Simulation summary

third first-order saddle point for OH⁻-induced rupture of the Si-Si bond in a Si(SiH3)(OH)2-SiH3 cluster representing silicon, in aqueous solution, 1 further explicit water, etchant at 1 mol/L, associative path; at this point: H transfer by B3LYP-D4/C-PCM -> length of the Si–Si bond to the leaving group 4.034 angstrom, magnitude of the imaginary frequency ν‡ 1174 1/cm
intermediate 2 of the NH2O⁻-induced Si-Si bond cleavage of SiH2F-SiH3, a cluster model of silicon, in water, 3 further explicit waters, etchant at 1 mol/L, associative path; at this point: adduct by B3LYP-D4/C-PCM -> length of the Si–Si bond to the leaving group 2.431 angstrom
second transition state in the aqueous cleavage of the Si-Si bond of Si(OH)3-SiH2BH3⁻ (a cluster model of boron-doped silicon) by HF2⁻, 3 further explicit waters, etchant at 1 mol/L, associative path; at this point: Si-Si breaks and H transfer by B3LYP-D4/C-PCM (remark: continuum solvation is poor at so high a charge) -> length of the Si–Si bond to the leaving group 3.289 angstrom, magnitude of the imaginary frequency ν‡ 137 1/cm
second transition state in the aqueous oxidation of the Si-Si bond of SiH2-Si on an edge of a ten-atom cage cut from silicon and capped with H, as on a (100) face (a cluster model of silicon) by H2O2 with F⁻, 3 further explicit waters, etchant at 1 mol/L, its parts already together, multistep oxidation; at this point: Si-O forms, Si-Si breaks, O-O breaks and H transfer by B3LYP-D4/C-PCM -> length of the Si–Si bond to the leaving group 2.485 angstrom, magnitude of the imaginary frequency ν‡ 497 1/cm